DFT results

At the HSE06 hybrid DFT level, orthorhombic HfZrNi2GaSb (Fdd2) shows a mean bond length at the Hf site for 10-fold coordination of 2.819 Å.

According to r2SCAN+D3(BJ)+SOC, monoclinic AgCdInS3 (010) (Cm) (t_film = 8.1 Å) (remark: doubtful: it includes the strain energy of another functional's geometry) has a surface energy γ of 0.54 J/m^2.